Formula, Space group, System, observed, Theory, Remark, Result
Ta₂Se, "P4/nmm, no. 129", "substitutional Y on the Ta site (14-fold site), 1/16 substitution", -, r²SCAN+D3(BJ), -, lattice constant a 3.379 Å; lattice constant c 9.988 Å; mean distance from the doped site to its 14 nearest neighbours 3.080 Å; change in volume per atom 1.723 %
Cu₄NiSi₂S₇, "P1, no. 1", "substitutional Ga on the Si site, 1/4 substitution", -, GGA-PBEsol, -, lattice constant a 5.201 Å; lattice constant b 6.288 Å; lattice constant c 8.073 Å; mean distance from the doped site to its 4 nearest neighbours 2.287 Å; change in volume per atom 0.900 %
Ca₃V₂O₈, "C2/m, no. 12", "substitutional Te on the Ca site (site 2 of 2), 1/12 substitution", -, HSE, -, lattice constant a 10.09 Å; lattice constant b 5.572 Å; lattice constant c 6.737 Å; mean distance from the doped site to its 6 nearest neighbours 2.721 Å; change in volume per atom 2.101 %
Ba₃Pd₇In₂, -, "(100)-oriented film, approximately 14 Å thick, indexed in the unit cell of the ordered structure", -, GGA-PBEsol, doubtful: a label or description may not fit the structure that was computed, lattice constant a 5.772 Å; lattice constant b 9.372 Å; mean distance to the nearest neighbour 2.823 Å; height between the outermost atoms 12.96 Å
Mg₂GeSi₂O₈, "C2/m, no. 12", -, -, HSE, -, lattice constant a 12.23 Å; lattice constant b 2.939 Å; lattice constant c 9.356 Å
CdSnP2, P-4m2, -, "CdSnP2 (chalcopyrite, I-42d): density = 4.853 g/cm³ (X-ray)", r²SCAN, -, lattice constant a 4.114 Å; lattice constant c 6.015 Å; density 4.779 g/cm³; mean distance to the nearest neighbour 2.544 Å; mean distance from P to its 4 nearest neighbours 2.548 Å
RuNi₃Al₄, "Cmmm, no. 65", -, -, r²SCAN, -, lattice constant a 5.683 Å; lattice constant b 8.300 Å; lattice constant c 4.131 Å
Ti₈C₃N₂, "C2/m, no. 12", -, -, r²SCAN, -, lattice constant a 10.48 Å; lattice constant b 6.056 Å; lattice constant c 5.249 Å; density 4.744 g/cm³; mean distance to the nearest neighbour 2.086 Å; β of the conventional cell 110.1 °